Q: What does scalar-relativistic Hartree-Fock give for an isolated pair of neutral He and Li atoms (lowest electronic state found, relative to the separate atoms) (remark: not checked against measurements)?
A: The interaction energy (0.05 Å apart) is 1367.8 eV, the interaction energy (0.07 Å apart) is 891.9 eV, the interaction energy (0.1 Å apart) is 549.2 eV, the interaction energy (0.125 Å apart) is 398.5 eV, the interaction energy (0.15 Å apart) is 304.0 eV and the interaction energy (0.2 Å apart) is 196.2 eV.

Q: What does HSE06 on r2SCAN geometries give for an O atom (bonded to 2 In, 1 Ga and 1 Zn; 3.64 Å from the defect) at interstitial H (charge -1; as a hydroxyl; nearest metals In at 2.5 Å, In at 2.7 Å, Zn at 2.8 Å, In at 2.8 Å and In at 3.1 Å) in amorphous InGaZnO4 of low density (5.24 g/cm³) (remark: such values missed their lab check; a learned potential made the glass; metals trap two of the electrons, and in HSE06 such forms are almost never as stable as charge +1; includes a lasting rearrangement of the glass)?
A: The quadrupole coupling C_Q of ¹⁷O is 6.03 MHz.